Calculations on the gas-phase addition MoOCl4 + H2S → Mo(OH)(SH)Cl4 with ωB97X-D3(BJ) yield a distance in the product between the formerly bonded H and S atoms of 4.46 Å, a product Mayer bond order for the broken hydrogen–sulfur bond of 0.00, a d(Mo–S) of the new bond in the product of 2.34 Å, a Mo-S Mayer BO (bond formed, product) of 1.30, a d(H–O) of the new bond in the product of 0.97 Å and a H-O Mayer BO (bond formed, product) of 0.91.